Simulation summary

Calculations on polar o-Hf0.5Zr0.5O2 with 6.25% of the cations replaced by Y and 1.56% of the O sites left vacant as compensation ((111) layer strained biaxially by 0%, random alloy modelled by a single Hf15Zr15Y2O63 SQS, no domain walls, long axis as 1 and polarization direction as 3, fluorite taken as the nonpolar reference) with r2SCAN (remark: not checked against measurements) yield an effective piezoelectric coefficient d33,f of a clamped film along the film normal of -2.07 pm/V.